With DFT-r2SCAN, we obtain for tetragonal BaAuGaSe₃ [P4/nmm, tetragonal] a net magnetic moment μ of 0.0 μB per atom.
With DFT-r2SCAN, we obtain for tetragonal LiMn₂Ga [P4/mmm, tetragonal] a calculated density of 5.36 g/cm3, an E_coh of 2.83 eV atom⁻¹ and a density of states at the Fermi level of 0.539 per eV per atom.
Calculations on Mo9Si [I41/a] with DFT-r2SCAN yield a volume of 15 Å³/atom.
Calculations on monoclinic Pd₅Te₂ [C2/m, monoclinic] with DFT-r2SCAN yield a calculated density of 10.67 g/cm3, an energy relative to the most stable decomposition products of 32 meV/atom, an E_coh of 3.85 eV atom⁻¹ and a density of states at the Fermi level of 0.53 per eV per atom.
Calculations on O3-NaCoO₂ [R-3m, rhombohedral] with DFT-r2SCAN yield a modulus of elasticity in shear of 105 GPa and a Young's modulus (Y) of 258 GPa.
Calculations on monoclinic Nd₂FeIrO₆ [P2₁/c, monoclinic] with DFT-r2SCAN (remark: 4f moments left out) yield a maximum local magnetic moment of 3.78 Bohr magnetons, a magnetization of 0.00 T and a FM stabilisation energy against the most favourable competing order of -18.1 meV per magnetic atom.
With DFT-PBEsol, we obtain for Ti3Mn3N [Fd-3m] a bulk modulus B of 230 GPa.
Calculations on monoclinic NiSnSb₂S₆ [P2₁/c, monoclinic] with r2SCAN+rVV10 yield a calculated density of 4.68 g/cm3, an energy relative to the most stable decomposition products of 28 meV/atom and an E_coh of 3.63 eV atom⁻¹.